{"formula": "4H-SiC", "sg": "P63mc", "case": "C on Si's site next to F on C's site, 4H polytype, charge +2, spin 1/2, on the hexagonal site of Si and the quasi-cubic site of C, about Cs symmetry, nucleus: Si with 4 C at 1.89 to 1.97 Å, 3.16 Å from the atom with the most spin", "xc": "PBEsol on HSE06 geometries", "Voronoi atomic spin population ρ [electrons]": 0.033}
{"formula": "amorphous In-Ga-Zn-O (In:Ga:Zn = 2:3:1)", "case": "In atom (neighbours O at 2.10, 2.13, 2.16, 2.21, 2.23 and 2.36 Å; nearest metal Ga at 3.03 Å; 4.51 Å from the defect) at an O vacancy with one H 3.0 Å away (charge 0; as H on metal; the missing O was bonded to 2 Ga and 1 Zn; the metals nearest to the vacant site are Zn at 2.1 Å, In at 2.1 Å, In at 2.5 Å, Ga at 3.2 Å and Ga at 3.6 Å)", "xc": "r2SCAN meta-GGA", "remark": "not checked against measurements; a learned potential made the glass; this method's Ga and In couplings were 30 to 70% too small in two measured radicals; the isotropic part lacks core polarization; this form is never the stable one in HSE06", "isotropic hyperfine constant A_iso of ¹¹⁵In [MHz]": 89.7, "weakest principal hyperfine coupling to the indium-115 nucleus [MHz]": 88.1, "intermediate-magnitude principal value of the ¹¹⁵In hyperfine tensor [MHz]": 88.7, "¹¹⁵In hyperfine coupling tensor principal component (largest in magnitude) [MHz]": 92.2}
{"formula": "aqueous oxidation of the Si-H bond of Si(SiH₃)₃-H (a cluster model of silicon) by H₂O₂ with HF", "case": "3 further explicit waters, etchant at 1 mol/L, its parts already together, one-step oxidation", "xc": "ωB97M-V/SMD//B3LYP-D4", "remark": "this method missed its lab check", "Gibbs free energy barrier at 25 °C (largest rise from the reactants or any preceding minimum) [kJ mol⁻¹]": 146.0, "log₁₀(k_TST/s⁻¹) per bond (25 °C, [preassociated etchant] = 1 M)": -12.8}
{"formula": "TiN", "sg": "Fm-3m", "case": "ordered alloy with F on 1 of 8 N sites, neutral Ti8N7F cell of symmetry Fm-3m, in tension along [100], other stresses relaxed", "xc": "r2SCAN meta-GGA", "true axial stress σ_t under 15% tensile strain [GPa]": 26.1, "true axial stress σ_t under 17.5% tensile strain [GPa]": 25.7}
{"formula": "reaction between surface-bound Si₃H₈ and one bromine adatom that leaves SiH₃SiH₂SiH₂ and HBr adsorbed on the Si-terminated (101̄1) face of hexagonal MoSi₂", "xc": "harmonic transition-state theory on r2SCAN+rVV10//rev-vdW-DF2", "remark": "the same calculation in rev-vdW-DF2 missed its lab check on barriers; a bond is so stretched that an adsorbate may be little more than its pieces", "log10 of the backward rate constant in site⁻¹ s⁻¹ at 300 °C and unit coverages": -1.0}
{"formula": "amorphous In-Ga oxide (In:Ga = 3:1)", "case": "In atom (bonded to 6 O; to 5 O without the defect; 2.55 Å from the defect) at interstitial H (charge +1; as a hydroxyl; nearest metals Ga at 2.2 Å, In at 2.6 Å, In at 3.0 Å, Ga at 3.1 Å and In at 3.2 Å)", "xc": "r2SCAN meta-GGA", "remark": "not checked against measurements; a learned potential made the glass; without the cell's charged background, about 0.2 eV higher per unit of positive charge; with the core hole its sign may differ", "In 1s BE shift (initial state only) vs. mean In BE of the defect-free film [eV]": -0.22, "defect-induced initial-state shift in the In 1s binding energy of the same atom [eV]": -0.19}
{"formula": "amorphous ternary oxide containing gallium and zinc in a mole ratio of 1 to 1", "case": "Ga atom (bonded to 5 O; 3.93 Å from the defect) at an O vacancy (charge +2; the missing O was bonded to 2 Ga and 1 Zn; nearest metals Ga at 2.7 Å, Ga at 3.2 Å, Ga at 3.3 Å, Zn at 3.4 Å and Ga at 3.5 Å)", "xc": "r2SCAN meta-GGA", "remark": "such values missed their lab check; a learned potential made the glass; includes a lasting rearrangement of the glass", "⁷¹Ga quadrupole coupling C_Q (eQV_zz/h) [MHz]": 18.2, "asymmetry parameter of the nuclear quadrupole interaction": 0.21}
{"formula": "zircon (ZrSiO₄)", "case": "(N_{O} + P_{Si}) complex, charge -2, Cs symmetry, local vibrational mode: the highest of 3, mainly a stretch of P-N", "xc": "PBEsol at r2SCAN's lattice", "remark": "its lab check passed, but had no case like this; may lie within the host's longitudinal optical band", "harmonic frequency ω [cm-1]": 1128}